Simulation summary

An In atom (bonded to 5 O at 2.01 to 2.36 Å) in a-InZnO (In:Zn = 1:1) (no defects, quench #4) was studied in HSE06 on r²SCAN geometries (remark: such values missed their lab check, which had only other elements; a learned potential made the glass), where its ¹¹⁵In nuclear quadrupole coupling constant (C_Q) equals -434 MHz.

An In atom (bonded to 6 O; 2.65 Å from the defect) at interstitial H (charge -1; as a hydroxyl; nearest metals In at 2.3 Å, In at 2.5 Å, Zn at 2.5 Å, In at 2.6 Å and In at 2.8 Å) in amorphous 4:2:3 indium-gallium-zinc oxide was studied in HSE06 on r²SCAN geometries (remark: such values missed their lab check, which had only other elements; a learned potential made the glass; metals trap two of the electrons, and in HSE06 such forms are almost never as stable as charge +1), where its ¹¹⁵In nuclear quadrupole coupling constant (C_Q) equals -173 MHz.

An In atom (bonded to 6 O; 2.90 Å from the defect) at interstitial H (charge +1; as a hydroxyl; nearest metals Zn at 2.5 Å, Zn at 2.7 Å, Ga at 2.8 Å, In at 2.8 Å and In at 2.9 Å) in amorphous 2:2:1 indium-gallium-zinc oxide was studied in DFT (r2SCAN) (remark: such values missed their lab check, which had only other elements; a learned potential made the glass), where its ¹¹⁵In nuclear quadrupole coupling constant (C_Q) equals -242 MHz and its asymmetry parameter η of the electric field gradient tensor equals 0.03.

Within HSE06 on r²SCAN geometries, an In atom (bonded to 5 O; to 6 O without the defect; 2.28 Å from the defect) at an O vacancy (charge 0; the missing O was bonded to 3 In and 1 Ga; nearest metals Ga at 1.4 Å, In at 1.8 Å, In at 2.3 Å, In at 2.9 Å and Ga at 3.7 Å) in amorphous In-Ga-Zn oxide (In:Ga:Zn = 3:2:1) (remark: such values missed their lab check, which had only other elements; a learned potential made the glass; the structure isn't a minimum in HSE06) is found to have a ¹¹⁵In nuclear quadrupole coupling constant (C_Q) of -227 MHz.

Within LAK on r²SCAN geometries, an In atom (bonded to 5 O; 3.42 Å from the defect) at an O vacancy holding two H (charge +2; as one H on metal and a hydroxyl; the missing O was bonded to 2 In and 1 Ga; nearest metals Ga at 1.8 Å, In at 2.1 Å, In at 3.0 Å, Ga at 3.7 Å and Ga at 3.7 Å) in amorphous InGaZnO₄ (a-InGaZnO₄) (remark: such values missed their lab check, which had only other elements; a learned potential made the glass) is found to have a ¹¹⁵In nuclear quadrupole coupling constant (C_Q) of 122 MHz.

An In atom (bonded to 5 O and 1 H; to 6 O without the defect; 1.84 Å from the defect) at an O vacancy holding one H (charge -1; as H on metal; the missing O was bonded to 1 In and 3 Zn; nearest metals Zn at 1.6 Å, Zn at 1.8 Å, In at 2.0 Å, Zn at 2.2 Å and Zn at 3.1 Å) in amorphous 5:1:6 indium-gallium-zinc oxide was studied in LAK on r²SCAN geometries (remark: such values missed their lab check, which had only other elements; a learned potential made the glass; it may ionize in a larger cell; metals trap two of the electrons, and in HSE06 such forms are almost never as stable as charge +1), where its ¹¹⁵In nuclear quadrupole coupling constant (C_Q) equals 115 MHz.

Within HSE06 on r²SCAN geometries, an In atom (bonded to 4 O and 1 H; to 5 O without the defect; 1.90 Å from the defect) at an O vacancy holding one H (charge +1; as H on metal; the missing O was bonded to 1 In and 3 Zn; nearest metals In at 1.9 Å, Zn at 2.0 Å, Zn at 2.0 Å, Zn at 2.3 Å and Zn at 3.4 Å) in a-InZnO (In:Zn = 1:3) (remark: such values missed their lab check, which had only other elements; a learned potential made the glass; includes a lasting rearrangement of the glass) is found to have a ¹¹⁵In nuclear quadrupole coupling constant (C_Q) of 75 MHz.

Within DFT (r2SCAN), an In atom (bonded to 5 O at 2.08 to 2.29 Å) in a-InGaO (In:Ga = 2:1) (no defects, quench #1) (remark: such values missed their lab check, which had only other elements; a learned potential made the glass) is found to have a ¹¹⁵In nuclear quadrupole coupling constant (C_Q) of -196 MHz and an asymmetry parameter η of the electric field gradient tensor of 0.75.

An In atom (bonded to 5 O; to 6 O without the defect; 2.57 Å from the defect) at an O vacancy (charge +2; the missing O was bonded to 3 In and 1 Zn; nearest metals In at 2.4 Å, In at 2.6 Å, Zn at 2.6 Å, In at 2.7 Å and In at 3.3 Å) in amorphous 4:1:1 indium-gallium-zinc oxide was studied in DFT (r2SCAN) (remark: such values missed their lab check, which had only other elements; a learned potential made the glass), where its ¹¹⁵In nuclear quadrupole coupling constant (C_Q) equals 353 MHz and its asymmetry parameter η of the electric field gradient tensor equals 0.45.

An In atom (bonded to 6 O; 3.74 Å from the defect) at an O vacancy (charge +2; the missing O was bonded to 1 In, 1 Ga and 2 Zn; nearest metals Zn at 2.4 Å, Zn at 2.4 Å, Ga at 2.6 Å, Zn at 3.3 Å and Ga at 3.4 Å) in amorphous In-Ga-Zn oxide (In:Ga:Zn = 1:1:2) was studied in LAK on r²SCAN geometries (remark: such values missed their lab check, which had only other elements; a learned potential made the glass; includes a lasting rearrangement of the glass), where its ¹¹⁵In nuclear quadrupole coupling constant (C_Q) equals 239 MHz.

Within HSE06 on r²SCAN geometries, an In atom (bonded to 6 O at 2.11 to 2.33 Å) in amorphous In-Ga-Zn oxide (In:Ga:Zn = 3:1:1) (defect-free, quenched sample 1) (remark: such values missed their lab check, which had only other elements; a learned potential made the glass) is found to have a ¹¹⁵In nuclear quadrupole coupling constant (C_Q) of -203 MHz.

Within LAK on r²SCAN geometries, an In atom (bonded to 5 O at 2.08 to 2.16 Å) in amorphous 1:3:2 indium-gallium-zinc oxide (no defects, quench #4) (remark: such values missed their lab check, which had only other elements; a learned potential made the glass) is found to have a ¹¹⁵In nuclear quadrupole coupling constant (C_Q) of 153 MHz.

An In atom (with a share of the trapped electrons; neighbours O at 2.19, 2.25, 2.25, 2.28 and 2.31 Å; nearest metal Ga at 2.76 Å; 1.67 Å from the defect) at an O vacancy (charge 0; the missing O was bonded to 1 In, 2 Ga and 1 Zn; nearest metals Ga at 1.6 Å, In at 1.7 Å, Ga at 2.5 Å, Zn at 2.6 Å and In at 3.8 Å) in amorphous 1:2:1 indium-gallium-zinc oxide was studied in DFT (r2SCAN) (remark: such values missed their lab check, which had only other elements; a learned potential made the glass), where its ¹¹⁵In nuclear quadrupole coupling constant (C_Q) equals -147 MHz and its asymmetry parameter η of the electric field gradient tensor equals 0.34.

Within LAK on r²SCAN geometries, an In atom (bonded to 6 O; 3.65 Å from the defect) at interstitial H (charge -1; as H on metal; nearest metals In at 1.8 Å, In at 2.1 Å, Ga at 2.9 Å, In at 3.6 Å and In at 3.7 Å) in amorphous 10:1:1 indium-gallium-zinc oxide (remark: such values missed their lab check, which had only other elements; a learned potential made the glass; usually not the lowest form at this charge; the sign means little, as η is near 1) is found to have a ¹¹⁵In nuclear quadrupole coupling constant (C_Q) of 71 MHz.

Within HSE06 on r²SCAN geometries, an In atom (bonded to 5 O and 1 H; to 5 O without the defect; 2.44 Å from the defect) at interstitial H (charge -1; as H on metal; nearest metals Zn at 1.7 Å, In at 1.8 Å, In at 2.4 Å, In at 3.1 Å and Zn at 3.6 Å) in amorphous 2:1:2 indium-gallium-zinc oxide (remark: such values missed their lab check, which had only other elements; a learned potential made the glass; usually not the lowest form at this charge) is found to have a ¹¹⁵In nuclear quadrupole coupling constant (C_Q) of -151 MHz.

An In atom (bonded to 6 O; 2.89 Å from the defect) at interstitial H (charge -1; as a hydroxyl; nearest metals Zn at 2.5 Å, Ga at 2.9 Å, In at 2.9 Å, Ga at 2.9 Å and In at 3.0 Å) in amorphous 3:1:2 indium-gallium-zinc oxide was studied in LAK on r²SCAN geometries (remark: such values missed their lab check, which had only other elements; a learned potential made the glass; it may ionize in a larger cell; metals trap two of the electrons, and in HSE06 such forms are almost never as stable as charge +1), where its ¹¹⁵In nuclear quadrupole coupling constant (C_Q) equals -115 MHz.

Within DFT (r2SCAN), an In atom (with a share of the trapped electrons; neighbours O at 2.13, 2.21, 2.27 and 2.27 Å; nearest metal In at 2.72 Å; 5.64 Å from the defect) at interstitial H (charge -1; as a hydroxyl; nearest metals In at 2.6 Å, In at 2.6 Å, In at 2.6 Å, In at 2.8 Å and In at 3.1 Å) in a-InGaO (In:Ga = 3:1) (remark: such values missed their lab check, which had only other elements; a learned potential made the glass; it may ionize in a larger cell; metals trap two of the electrons, and in HSE06 such forms are almost never as stable as charge +1; includes a lasting rearrangement of the glass) is found to have a ¹¹⁵In nuclear quadrupole coupling constant (C_Q) of -274 MHz and an asymmetry parameter η of the electric field gradient tensor of 0.25.

An In atom (with a share of the trapped electrons; neighbours O at 2.17, 2.20, 2.23, 2.27 and 2.57 Å; nearest metal Ga at 2.82 Å; 1.77 Å from the defect) at an O vacancy (charge 0; the missing O was bonded to 1 In, 1 Ga and 1 Zn; nearest metals Ga at 1.4 Å, In at 1.8 Å, Zn at 2.5 Å, In at 3.5 Å and In at 3.5 Å) in amorphous 1:1:4 indium-gallium-zinc oxide was studied in HSE06 on r²SCAN geometries (remark: such values missed their lab check, which had only other elements; a learned potential made the glass), where its ¹¹⁵In nuclear quadrupole coupling constant (C_Q) equals -115 MHz and its asymmetry parameter η of the electric field gradient tensor equals 0.79.

An In atom (bonded to 5 O; 2.50 Å from the defect) at interstitial H (charge +1; as a hydroxyl; nearest metals In at 2.5 Å, In at 2.6 Å, In at 2.7 Å, In at 2.9 Å and In at 3.0 Å) in a-InZnO (In:Zn = 5:1) was studied in DFT (r2SCAN) (remark: such values missed their lab check, which had only other elements; a learned potential made the glass), where its ¹¹⁵In nuclear quadrupole coupling constant (C_Q) equals 323 MHz and its asymmetry parameter η of the electric field gradient tensor equals 0.05.